Computed values

Ca4GeS5 (I4); DFT-r2SCAN; atomic volume: 23 Å^3/atom
Cu5Zn4Ga (P4/mmm); DFT-r2SCAN; Ga 4p orbital occupancy per atom: 2.8; occupied Ga 4p band center relative to the Fermi level: -4.59 eV
RhPd$_{3}$Pt$_{2}$ (P4/mmm); DFT-r2SCAN; T$_{MF}$: 709 K; Θ$_{CW}$: 640 K
Sc$_{3}$Pd$_{3}$Al$_{2}$ (P6$_{3}$/mcm); DFT-r2SCAN; modulus of the palladium nuclear quadrupole coupling e²Qq/h: 152 MHz; highest Pd NQR frequency: 44.8 MHz; principal EFG component V$_{zz}$ at the Al site: 0.13 ×10²¹ V/m²; aluminum electric field gradient (EFG) asymmetry parameter: 0.00; modulus of the aluminum nuclear quadrupole coupling e²Qq/h: 0.453 MHz; highest Al NQR frequency: 0.136 MHz
Mg3Au4In (P4/mmm); DFT-r2SCAN; shear modulus: 27.2 GPa; E-modulus: 74.4 GPa; Poisson's coefficient ν: 0.37; density: 11.2 g cm⁻³; hydrostatic bulk modulus: 95.3 GPa; universal anisotropy index A^U: 3.3
Mo$_{2}$Co (I4/mcm); DFT-r2SCAN; lightness (L*): 82; CIE 1976 a* coordinate: 0.00; b* value: 1; C*$_{ab}$: 1
C$_{16}$H$_{14}$CuI$_{2}$N$_{2}$O$_{5}$ (P$\bar{1}$); r2SCAN+rVV10; on-site magnetic moment m_Cu: 0.67 μB
BaAgBi (P-6m2); r2SCAN+rVV10; principal EFG component V$_{zz}$ at the Bi site: -35.8 ×10²¹ V/m²; bismuth electric field gradient (EFG) asymmetry parameter: 0.00; modulus of the bismuth nuclear quadrupole coupling e²Qq/h: 365 MHz; highest Bi NQR frequency: 60.9 MHz
PtAuSn$_{2}$ (Pmmn); DFT-r2SCAN; Sn 5p orbital occupancy per atom: 2.5; occupied Sn 5p band center relative to the Fermi level: -3.63 eV
SrMnP (P4/nmm); r2SCAN+rVV10; minimum Mn–P interatomic distance: 2.43 Å; minimum Sr–P interatomic distance: 3.17 Å
Zr$_{2}$Ni (C2/m); DFT-r2SCAN; elastic stiffness constant C$_{46}$: 2.9 GPa
SrYIn (P4/nmm); DFT-r2SCAN; R at λ = 450 nm: 51 %; R at λ = 550 nm: 47 %; R at λ = 633 nm: 42 %; R at λ = 650 nm: 44 %
Cu$_{2}$IrGa (P4/mmm); DFT-r2SCAN; avg. Bader vol. (Cu): 11.0 Å3; avg. Bader vol. (Ir): 18.1 Å3; avg. Bader vol. (Ga): 11.1 Å3
MgHfAgAu (F$\bar{4}$3m); DFT-r2SCAN; imaginary part of the interband dielectric function at 0.5 eV: 39; imaginary part of the interband dielectric function at 0.75 eV: 48; imaginary part of the interband dielectric function at 1 eV: 36; imaginary part of the interband dielectric function at 1.25 eV: 29; imaginary part of the interband dielectric function at 1.5 eV: 16; imaginary part of the interband dielectric function at 2 eV: 9.1
Ni$_{2}$RhSe$_{6}$ (C2/m); r2SCAN+rVV10; Ni 3d orbital occupancy per atom: 8.6; occupied Ni 3d band center relative to the Fermi level: -2.75 eV; Rh 4d orbital occupancy per atom: 7.9; occupied Rh 4d band center relative to the Fermi level: -2.72 eV; Se 4p orbital occupancy per atom: 4.3; occupied Se 4p band center relative to the Fermi level: -3.59 eV
SrLaPtAu (Amm2); DFT-r2SCAN; atomic volume: 27 Å^3/atom
Ba$_{3}$In$_{2}$Si$_{2}$ (Immm); DFT-HSE06; computed VBM–CBM gap: 0.0 eV
trigonal ScCdAgCl6 (P-31c, #163); r2SCAN+rVV10; principal EFG component V$_{zz}$ at the Ag site: -0.27 ×10²¹ V/m²; silver electric field gradient (EFG) asymmetry parameter: 0.00; principal EFG component V$_{zz}$ at the Cd site: 1.28 ×10²¹ V/m²; cadmium electric field gradient (EFG) asymmetry parameter: 0.00; principal EFG component V$_{zz}$ at the Sc site: 0.014 ×10²¹ V/m²; scandium electric field gradient (EFG) asymmetry parameter: 0.00
ZrVAt$_{6}$ (P$\bar{3}$1m); r2SCAN+rVV10; avg. Bader vol. (Zr): 15.1 Å3; avg. Bader vol. (V): 13.4 Å3; avg. Bader vol. (At): 48.7 Å3
Sc$_{5}$GeBi$_{4}$ (I4/m); r2SCAN+rVV10; R at λ = 450 nm: 46 %; R at λ = 550 nm: 43 %; R at λ = 633 nm: 42 %; R at λ = 650 nm: 42 %
Cs$_{3}$Sr$_{2}$Cl$_{7}$ (I4/mmm); r2SCAN+rVV10; m$_{e}$* (DOS): 0.45 m₀; N$_{C}$ (300 K): 7.6e+18 per cm³; energy separation to the next conduction band: 0.53 eV; hole effective mass m$_{p}$*: 8.1 m₀; hole DOS mass m$_{dh}$: 7.8 m₀; N$_{v}$ at room temperature: 5.5e+20 per cm³
In$_{2}$Pa$_{2}$S$_{5}$ (Cmce); r2SCAN+rVV10; mean Bader effective charge Q$_{B}$ of In: 0.71 e; mean Bader effective charge Q$_{B}$ of Pa: 2.13 e; mean Bader effective charge Q$_{B}$ of S: -1.13 e
manganese(III) orthophosphate (Pnma); r2SCAN+U; atomic volume: 11 Å^3/atom
AgCuPdF$_{6}$ (P4$_{2}$nm); r2SCAN shifted to the HSE06 gap; computed absorption onset relative to the band gap: 0.32 eV; energy at which direct absorption first reaches 10 per micrometre: 0.49 eV; α at 589 nm (direct transitions only): 27 per μm; photovoltaic efficiency limit of a 0.5 μm film from direct optical transitions: 0.5 %
ordered V$_{2}$W$_{0.5}$Mo$_{2.5}$ (P4/mmm); DFT-r2SCAN; Re ε$_{r}$ at 633 nm wavelength: -1.7; imaginary dielectric function ε$_{2}$(633 nm): 27
Cs$_{2}$CuNbS$_{4}$ (Fddd); r2SCAN+rVV10; S 3p-band center vs. VBM (occupied states): -2.54 eV
Y$_{2}$Ir$_{3}$AuGe$_{4}$ (P$\bar{4}$m2); DFT-r2SCAN; imaginary part of the interband dielectric function at 3 eV: 9.6; imaginary part of the interband dielectric function at 5 eV: 8.1
Mg$_{3}$Pd$_{3}$Ga$_{2}$ (Cmcm); DFT-r2SCAN; R at λ = 450 nm: 48 %; R at λ = 550 nm: 71 %; R at λ = 633 nm: 78 %; R at λ = 650 nm: 79 %
Y$_{2}$ScAl$_{2}$ (Immm); DFT-r2SCAN; R at λ = 450 nm: 42 %; R at λ = 550 nm: 50 %; R at λ = 633 nm: 57 %; R at λ = 650 nm: 58 %
gadolinium oxide hydroxide (P2$_{1}$/m); DFT-r2SCAN; E$_{f}$: -2.8 eV per atom
RuPd$_{3}$Al$_{4}$ (P4/mmm); DFT-r2SCAN; imaginary part of the interband dielectric function at 0.5 eV: 55; imaginary part of the interband dielectric function at 0.75 eV: 30; imaginary part of the interband dielectric function at 1 eV: 26; imaginary part of the interband dielectric function at 1.25 eV: 22; imaginary part of the interband dielectric function at 1.5 eV: 15; imaginary part of the interband dielectric function at 2 eV: 9.3
La$_{2}$NiAuC (P4/mmm); DFT-r2SCAN (remark: metallic, and in good metals electrons carry most of the heat); K/G: 2.69; longitudinal elastic wave velocity (v$_{l}$): 4.10 km/s; v$_{t}$: 2.04 km/s; average acoustic velocity: 2.29 km/s; characteristic Debye temperature Θ: 247 K; theoretical minimum κ$_{L}$: 0.60 W/m-K